{"formula": "tetragonal Cs3YF6", "sg": "I4/mmm", "xc": "r2SCAN meta-GGA", "formation energy [eV per atom]": -3.49}